Simulation summary

Sc4TaN5 in Immm by r²SCAN -> plasma energy 4.48 eV, v$_F$,rms 6.97 ×10⁵ m/s, figure of merit ρ$_{0λ}$ 17.8 ×10⁻¹⁶ Ω m², min. plasma freq. 2.23 eV, maximum plasma energy ħω_p 5.71 eV, ρ$_{0λ}$ along the best axis 11.8 ×10⁻¹⁶ Ω m²
Hf$_2$ZrGe in Cmcm by r²SCAN -> plasma energy 3.35 eV, v$_F$,rms 3.63 ×10⁵ m/s, figure of merit ρ$_{0λ}$ 16.2 ×10⁻¹⁶ Ω m², min. plasma freq. 2.13 eV, maximum plasma energy ħω_p 4.42 eV, ρ$_{0λ}$ along the best axis 9.40 ×10⁻¹⁶ Ω m²
MgMn$_2$C in P6$_3$/mmc by r²SCAN -> plasma energy 2.82 eV, v$_F$,rms 2.97 ×10⁵ m/s, figure of merit ρ$_{0λ}$ 20.1 ×10⁻¹⁶ Ω m², min. plasma freq. 1.44 eV, maximum plasma energy ħω_p 3.31 eV, ρ$_{0λ}$ along the best axis 15.3 ×10⁻¹⁶ Ω m²
CaPtGe2 in Cmcm by r²SCAN -> plasma energy 3.75 eV, v$_F$,rms 5.72 ×10⁵ m/s, figure of merit ρ$_{0λ}$ 22.5 ×10⁻¹⁶ Ω m², min. plasma freq. 2.97 eV, maximum plasma energy ħω_p 4.58 eV, ρ$_{0λ}$ along the best axis 16.1 ×10⁻¹⁶ Ω m²
La6Pt3Ge in P21/m by r²SCAN -> plasma energy 1.59 eV, v$_F$,rms 1.76 ×10⁵ m/s, figure of merit ρ$_{0λ}$ 37.2 ×10⁻¹⁶ Ω m², min. plasma freq. 1.29 eV, maximum plasma energy ħω_p 1.86 eV, ρ$_{0λ}$ along the best axis 28.2 ×10⁻¹⁶ Ω m²
Sr2Au3 in R-3m by r²SCAN -> plasma energy 3.85 eV, v$_F$,rms 5.79 ×10⁵ m/s, figure of merit ρ$_{0λ}$ 21.2 ×10⁻¹⁶ Ω m², min. plasma freq. 3.83 eV, maximum plasma energy ħω_p 3.88 eV, ρ$_{0λ}$ along the best axis 20.3 ×10⁻¹⁶ Ω m²
Y$_2$NiPt$_2$ in Immm by r²SCAN -> plasma energy 3.52 eV, v$_F$,rms 3.40 ×10⁵ m/s, figure of merit ρ$_{0λ}$ 15.6 ×10⁻¹⁶ Ω m², min. plasma freq. 3.21 eV, maximum plasma energy ħω_p 4.04 eV, ρ$_{0λ}$ along the best axis 12.6 ×10⁻¹⁶ Ω m²
Ba$_5$ScS$_6$ in C2/m by r2SCAN+rVV10 -> plasma energy 2.17 eV, v$_F$,rms 4.71 ×10⁵ m/s, figure of merit ρ$_{0λ}$ 50.9 ×10⁻¹⁶ Ω m², min. plasma freq. 1.87 eV, maximum plasma energy ħω_p 2.59 eV, ρ$_{0λ}$ along the best axis 37.6 ×10⁻¹⁶ Ω m²
MgCu2 in P63/mmc by r²SCAN -> plasma energy 6.93 eV, v$_F$,rms 8.36 ×10⁵ m/s, figure of merit ρ$_{0λ}$ 9.08 ×10⁻¹⁶ Ω m², min. plasma freq. 6.35 eV, maximum plasma energy ħω_p 7.20 eV, ρ$_{0λ}$ along the best axis 8.60 ×10⁻¹⁶ Ω m²
YFe$_3$Ge$_2$ in C2/m by r²SCAN -> plasma energy 3.21 eV, v$_F$,rms 4.17 ×10⁵ m/s, figure of merit ρ$_{0λ}$ 22.0 ×10⁻¹⁶ Ω m², min. plasma freq. 2.96 eV, maximum plasma energy ħω_p 3.43 eV, ρ$_{0λ}$ along the best axis 18.7 ×10⁻¹⁶ Ω m²
Cu$_2$PdSe$_4$ in Imma by r²SCAN -> plasma energy 2.97 eV, v$_F$,rms 3.38 ×10⁵ m/s, figure of merit ρ$_{0λ}$ 19.9 ×10⁻¹⁶ Ω m², min. plasma freq. 2.54 eV, maximum plasma energy ħω_p 3.32 eV, ρ$_{0λ}$ along the best axis 16.6 ×10⁻¹⁶ Ω m²
NbV$_2$Si$_6$ in C222 by r²SCAN -> plasma energy 2.95 eV, v$_F$,rms 3.02 ×10⁵ m/s, figure of merit ρ$_{0λ}$ 19.1 ×10⁻¹⁶ Ω m², min. plasma freq. 2.55 eV, maximum plasma energy ħω_p 3.58 eV, ρ$_{0λ}$ along the best axis 18.3 ×10⁻¹⁶ Ω m²